| Crystal | Space group | System | Theory | Remark | Result |
|---|---|---|---|---|---|
| BaRuIrGe2 | I-4m2, #119 | - | r²SCAN | - | density of electronic states g(E) within roughly 0.2 eV on either side of the Fermi level 0.385 states/eV per atom |
| Ta3W2Mo3(010) surface | Immm, #71 | 4.5 Å film | PBEsol | - | density of electronic states g(E) within roughly 0.2 eV on either side of the Fermi level 1.163 states/eV per atom |
| Ba8AuIn2 | C2/m | (001) surface, 15.1 Å film | HSE06 | - | density of electronic states g(E) within roughly 0.2 eV on either side of the Fermi level 0.835 states/eV per atom |
| W5Ag2(110) surface | C2/m, #12 | 8.7 Å film | HISS | - | density of electronic states g(E) within roughly 0.2 eV on either side of the Fermi level 0.521 states/eV per atom |
| SrY4In5 | P4/mmm, #123 | - | PBEsol | - | density of electronic states g(E) within roughly 0.2 eV on either side of the Fermi level 0.577 states/eV per atom |
| Zr3Ir2PdAl3 | - | thin (10-10)-oriented layer, about 12 Å thick (on the ordered crystal's own axes) | HSE06 | - | density of electronic states g(E) within roughly 0.2 eV on either side of the Fermi level 0.511 states/eV per atom |
| HfPt3Pd4(100) surface | Immm, #71 | 9.8 Å film | LDA | - | density of electronic states g(E) within roughly 0.2 eV on either side of the Fermi level 0.944 states/eV per atom |
| Ga3NAsSb(100) surface | Imm2, #44 | 7.5 Å film | r2SCAN+SOC | - | density of electronic states g(E) within roughly 0.2 eV on either side of the Fermi level 0.113 states/eV per atom |
| Ni6Zn8Ga | R-3 | (10-11) surface, 11.1 Å film | HSE06 | - | density of electronic states g(E) within roughly 0.2 eV on either side of the Fermi level 0.368 states/eV per atom |
| CoNiCu3(11-20) surface | R3m, #160 | 3.7 Å film | PBEsol | - | density of electronic states g(E) within roughly 0.2 eV on either side of the Fermi level 0.930 states/eV per atom; spin polarization ratio near the Fermi energy -57.68 %; largest atomic spin magnetic moment 1.899 Bohr magnetons |
| FeCoGa(100) surface | I4mm, #107 | 4.3 Å film | HSE06 | - | density of electronic states g(E) within roughly 0.2 eV on either side of the Fermi level 0.228 states/eV per atom; spin polarization ratio near the Fermi energy -20.79 %; largest atomic spin magnetic moment 3.290 Bohr magnetons |
| PdSnSe2(11-20) surface | R-3m, #166 | 5.9 Å film | SCAN+rVV10 | - | density of electronic states g(E) within roughly 0.2 eV on either side of the Fermi level 0.580 states/eV per atom |
| BaCa2Mg2Sn2 | R-3m, #166 | - | mBEEF | - | density of electronic states g(E) within roughly 0.2 eV on either side of the Fermi level 0.208 states/eV per atom |
| HfCu2In(110) surface | Fm-3m, #225 | 4.5 Å film | WC | - | density of electronic states g(E) within roughly 0.2 eV on either side of the Fermi level 0.689 states/eV per atom |
| palladium (Pd) | R-3m, #166 | - | WC | - | density of electronic states g(E) within roughly 0.2 eV on either side of the Fermi level 2.297 states/eV per atom; ⟨vF⟩ 2.314 10⁵ m/s |
| Ti2AgAl3(010) surface | Cmmm, #65 | 12.4 Å film | PBEsol | - | density of electronic states g(E) within roughly 0.2 eV on either side of the Fermi level 0.732 states/eV per atom |
| Mn2CoZn | P4mm | - | PBEsol | doubtful | density of electronic states g(E) within roughly 0.2 eV on either side of the Fermi level 0.928 states/eV per atom; ⟨vF⟩ 1.391 10⁵ m/s; spin polarization ratio near the Fermi energy 63.37 %; largest atomic spin magnetic moment 2.236 Bohr magnetons |
| SrAu3(11-20) surface | R-3m, #166 | 11.7 Å film | HISS | - | density of electronic states g(E) within roughly 0.2 eV on either side of the Fermi level 0.290 states/eV per atom |
| BaIn4Ge2(001) surface | P4_2/mnm, #136 | 8.9 Å film | PBEsol | doubtful | density of electronic states g(E) within roughly 0.2 eV on either side of the Fermi level 0.523 states/eV per atom |
| PuOs2Si2 | I4/mmm, #139 | - | HSE06 | - | density of electronic states g(E) within roughly 0.2 eV on either side of the Fermi level 0.421 states/eV per atom; spin polarization ratio near the Fermi energy 3.54 %; largest atomic spin magnetic moment 4.802 Bohr magnetons |
| iron digermanide (FeGe2) | - | thin (100)-oriented layer, about 9 Å thick, with Pb for the outermost Ge | PBEsol | - | density of electronic states g(E) within roughly 0.2 eV on either side of the Fermi level 0.722 states/eV per atom; spin polarization ratio near the Fermi energy -27.87 %; largest atomic spin magnetic moment 1.513 Bohr magnetons |
| VPt4Pd2 | C2/m, #12 | - | PBEsol | - | density of electronic states g(E) within roughly 0.2 eV on either side of the Fermi level 0.978 states/eV per atom |
| AuCuIn(110) surface | I4mm, #107 | 9.6 Å film | MS-B86bl | doubtful | density of electronic states g(E) within roughly 0.2 eV on either side of the Fermi level 0.309 states/eV per atom |
| Ca2Ni2Zn(100) surface | Immm, #71 | 8.2 Å film | r2SCAN-L | - | density of electronic states g(E) within roughly 0.2 eV on either side of the Fermi level 0.582 states/eV per atom |
| GdPd2Si(100) surface | Pnma, #62 | 3.7 Å film | HISS | - | density of electronic states g(E) within roughly 0.2 eV on either side of the Fermi level 0.368 states/eV per atom; spin polarization ratio near the Fermi energy 26.28 %; largest atomic spin magnetic moment 7.107 Bohr magnetons |
| TaPd8 | I4/mmm | (100) surface, 12.4 Å film | BLYP | - | density of electronic states g(E) within roughly 0.2 eV on either side of the Fermi level 0.820 states/eV per atom |
| Ti2CrCo | Fm-3m, #225 | - | r²SCAN | doubtful | density of electronic states g(E) within roughly 0.2 eV on either side of the Fermi level 1.035 states/eV per atom; ⟨vF⟩ 3.236 10⁵ m/s; spin polarization ratio near the Fermi energy -34.85 %; GH 59.57 GPa; VRH Young's modulus 149.5 GPa; C11 160.6 GPa |
| MoIr2Al(110) surface | P4/mmm, #123 | 8.0 Å film | r2SCAN+SOC | - | density of electronic states g(E) within roughly 0.2 eV on either side of the Fermi level 0.655 states/eV per atom |
| ZrCoGe(001) surface | P4/nmm, #129 | 12.8 Å film | TM | - | density of electronic states g(E) within roughly 0.2 eV on either side of the Fermi level 0.783 states/eV per atom |
| YSc3Ni4 | R-3m, #166 | - | r²SCAN | - | density of electronic states g(E) within roughly 0.2 eV on either side of the Fermi level 0.626 states/eV per atom |
| NaCl-type plutonium monoantimonide(001) surface | - | 6.1 Å film | optB86b-vdW | - | density of electronic states g(E) within roughly 0.2 eV on either side of the Fermi level 4.452 states/eV per atom; spin polarization ratio near the Fermi energy 97.02 %; largest atomic spin magnetic moment 5.102 Bohr magnetons |
| RhNiP(100) surface | P4/nmm, #129 | 3.5 Å film | BEEF-vdW | - | density of electronic states g(E) within roughly 0.2 eV on either side of the Fermi level 0.513 states/eV per atom |